HSE06 hybrid DFT predicts that kagome-staircase manganese orthovanadate has a theoretical band gap of 3.04 eV.